## Si dangling bond bonded to two O atoms and one Si atom near the interface between SiO2 and Si(111), 1.4 Å into the amorphous SiO2 from interface 1, total charge 0, reaction: Si-H → bare Si + H in a nearby bond
RPBE results
remark: one path at one site in one model; the same calculation in HSE06 missed its lab check
energy barrier from the initial state to the transition state: 3.19 eV

## the second transition state in the aqueous cleavage of the Si-N bond of Si(NH2)2-NH in the ring Si(NH2)2NH(SiH2NH)3 (a cluster model of silicon nitride) by water (helped by H3PO4), 3 further explicit waters, etchant at 1 mol/L, associative path; at this point: 2 H transfers
B3LYP-D4/C-PCM results
d(Si–N) for the bond to the leaving group: 1.748 Å
magnitude of the unstable-mode frequency: 633 cm^-1

## the reaction Rh(CH2CHCH2)(CO)2* → Rh(CH2CCH2)(CO)2* + H* on Si-terminated MnP-type RhSi(011) (axes b < a < c) precovered with 12.6 H per nm², 1.58 nm² cell
harmonic transition-state theory on r2SCAN+rVV10//rev-vdW-DF2 results
remark: the same calculation in rev-vdW-DF2 missed its lab check on clean surfaces' barriers; the layer rearranges into a higher form than its reference, and a lower one may exist; the barrier may be too low, as DFT didn't follow the whole path; may be too fast, as any rise to the separated fragments isn't counted
log10 of the forward rate constant in s⁻¹ at 200 °C: -7.2
log10 of the forward rate constant in s⁻¹ at 300 °C: -3.6
log10 of the forward rate constant in s⁻¹ at 400 °C: -1.0
log10 of the reactive uptake coefficient at 300 °C, excluding site blocking by the layer: -8.6

## α-Al2O3, tungsten at an interstitial site (W_{i}), net spin 1 μB at charge +5 and 0 μB at charge +4
HISS results
remark: one charge is never the lowest (negative U); the same atoms are lower as another defect; it has rearranged away from the named sites; a lower electronic state was found; an unsure charge correction; one vibration describes it poorly; such values missed their lab check
Huang-Rhys parameter for charge state +5, from the relaxed geometry of charge state +4: 43
1D effective phonon energy ħΩ, charge +5, +5/+4 CCD: 42 meV
Huang-Rhys parameter for charge state +4, from the relaxed geometry of charge state +5: 31
1D effective phonon energy ħΩ, charge +4, +5/+4 CCD: 46 meV
free-to-bound emission linewidth at 0 K (electron capture in charge state +5): 0.53 eV
emission bandwidth at 0 K for hole capture by a center of charge +4: 0.61 eV

## glassy Ga2O3, O atom (bonded to 3 Ga; 2.50 Å from the defect) at interstitial H (charge -1; as a hydroxyl; nearest metals Ga at 2.4 Å, Ga at 2.4 Å, Ga at 2.5 Å, Ga at 3.0 Å and Ga at 3.2 Å)
HSE06 on r2SCAN geometries results
remark: such values missed their lab check; a learned potential made the glass; metals trap two of the electrons
¹⁷O quadrupole coupling constant (C_Q): 4.18 MHz

## orthorhombic Sb2Se3, antimony-site aluminum (AlSb), on the 4c site with 5 Se neighbours at a mean 2.84 Å, with the pure elements as reservoirs
rev-vdW-DF2 with HSE06 band edges results
remark: not checked against measurements
formation energy ΔE_f with the Fermi level at the center of the bandgap: -1.02 eV
thermodynamically stable charge state at E_F = E_VBM + E_g/2: 0.00 e

## Si(100)-(2×1) fully covered by NH2–Si–Si–H dimers, all oriented the same way within the row, etch step (*Si)2(*SiH)Si(NH2) + HF(g) → (*Si)(*SiH)SiF(NH2) + *SiH (HF breaking the Si-Si back bond), 1.18 nm² cell
HSE06-D3(BJ)//r2SCAN+rVV10 with a ωB97M-V cluster correction results
remark: r2SCAN+rVV10 missed its lab check on barriers
energy barrier from the adsorbed reactants to the transition state: 1.92 eV
barrier height relative to the separated reactants: 1.21 eV
back-reaction barrier: 1.97 eV

## amorphous InGaZnO_x (In/Ga/Zn molar ratio 2/1/3), In atom (neighbours O at 2.07, 2.22, 2.24 and 2.29 Å; H at 1.78 Å; nearest metal In at 3.29 Å; 1.78 Å from the defect) at an O vacancy holding two H (charge +2; as one H on metal and a hydroxyl; the missing O was bonded to 3 In and 1 Zn; nearest metals In at 2.0 Å, Zn at 2.3 Å, In at 2.4 Å, In at 2.8 Å and Zn at 2.8 Å)
r²SCAN results
remark: not checked against measurements; a learned potential made the glass; without the cell's charged background, about 0.2 eV higher per unit of positive charge; with the core hole its sign may differ
initial-state In 1s binding energy relative to the average for indium in the defect-free film: 0.58 eV
initial-state In 1s core-level binding energy shift relative to the same atom in the defect-free structure: 0.34 eV